Simulation summary

According to optB86b-vdW, Tl₂Ca(CO₃)₂ (P6̄m2) has a net spin moment of 0.00 μ_B/atom. At the r2SCAN+U level, LiNiMnO₄ (P2/m) (remark: the magnetic order is undecided) shows a largest local moment of 2.64 μ_B, a saturation magnetization of 0.68 T and a min(E_non-FM) − E_FM of 0.0 meV per magnetic atom. According to r2SCAN+U, MnSeO₄ (manganese(II) selenate) (I4̄) has a net spin moment of 0.00 μ_B/atom. At the hybrid DFT (HSE06) level, Pb₂MgF₆ (P3̄m1) shows a net spin moment of 0.00 μ_B/atom. According to DFT (r2SCAN), Mn₄FeAu (P4/mmm) has a net spin moment of 0.00 μ_B/atom. At the DFT (PBEsol) level, ThIrGe (Pnma) (compare: mixture) shows an E_g (PBEsol) of 0.00 eV. At the DFT (r2SCAN) level, MgV8O9 (Pmmn) shows a cell volume per atom of 9.7 A^3/atom. According to hybrid DFT (HSE06), Ca₂MgWO₆ (calcium magnesium tungstate) (P2₁/c) has a computed direct band gap of 4.96 eV. At the rev-vdW-DF2 level, Sn₂SF₂ (Imm2) shows a formation energy of -1.51 eV/atom. According to r2SCAN+rVV10, CoPSe (cobalt phosphoselenide) (Pmn2₁) has a cell volume per atom of 14.7 A^3/atom. At the r2SCAN+rVV10 level, PtBr4 (I-43m) shows a crystal density of 6.18 g/cm^3, a formation energy ΔE_cp relative to the most competing phases of 91 meV atom⁻¹ and an E_coh of 2.64 eV/atom. In the lab, PtBr4 (Pbca) shows a cohesive energy of 2.43 eV per atom (heats of formation). According to DFT (r2SCAN), VWC₂ (R3m) has a crystal density of 11.11 g/cm^3, a formation energy ΔE_cp relative to the most competing phases of 43 meV atom⁻¹, an E_coh of 7.32 eV/atom and a N(E_F) of 0.34 per eV per atom.